When Cu1 Nb1 Ti1 (P4/nmm) is calculated with r2SCAN, for the best-conducting or the mean polarisation, the energy of the first plasmon for the polarisation of highest conductivity or averaged over polarisations is 12.20 eV.
We ran HSE on O6 Sr4 Zr1 (R-3c) and found that its aa component of the lattice thermal conductivity tensor at room temperature (phonon Boltzmann equation, DFT-HSE06) is 2.04 W/(m·K), its lattice contribution to the thermal conductivity along b at room temperature (Boltzmann transport, HSE06 hybrid functional) is 2.04 W/(m·K), its lattice part of the thermal conductivity parallel to c at room temperature (Boltzmann transport theory, HSE06 hybrid DFT) is 3.61 W/(m·K), its thermal-conductivity-weighted median phonon mean free path at room temperature from HSE06 BTE calculations is 9.7 nm, its average lattice thermal conductivity without isotope scattering at room temperature from the Boltzmann transport equation using HSE06 is 2.57 W/(m·K) and its 4ph share of the total scattering rate of heat-carrying phonons at room temperature (HSE06 phonon BTE) is 11.2 %.
When Pt2HfIn (Fm-3m) is calculated with r²SCAN, the magnetic moment is 0.00 μ_B/atom.
When MgNb2N3 (P63/mcm) is calculated with r²SCAN, the cell volume per atom is 10.3 Å³/atom.
We ran HSE06 with spin-orbit coupling where it matters, averaged at 300 K, over all directions on In2 S4 Te1 (C2/m) (carriers: both) and found that its ⟨m_h*⟩ (HSE06) is 1.42 m_e.
We ran an optimally tuned hybrid with spin-orbit coupling on Be2Si2As3P (C2) and found that its theoretical bandgap is 1.67 eV.
When Cu1 O4 P1 (C2/c) is calculated with r2SCAN+U, the ΔH_f is -1.63 eV per atom.
We ran r²SCAN on Ca3 Co4 Ge4 (I-43m) and found that its bulk modulus B is 83 GPa.
When Mn1 Pt7 (Fm-3m) is calculated with r²SCAN, the volumetric mass density is 19.44 g/cm^3, the formation energy ΔE_cp relative to the most competing phases is 0 meV per atom, the energy of cohesion is 5.65 eV per atom and the density of states at the Fermi level is 1.15 per eV per atom.
When CuIn3P2Te2 (P-4m2) is calculated with r²SCAN, the volumetric mass density is 5.39 g/cm^3, the formation energy ΔE_cp relative to the most competing phases is 12 meV per atom and the energy of cohesion is 3.16 eV per atom.
When Nb4 Ni1 Si1 (P4/mcc) is calculated with r²SCAN, the ΔH_f is -0.40 eV per atom.
When Ga3AlN4 (Cm) is calculated with B3LYP, the total (electronic + ionic) dielectric constant is 9.4.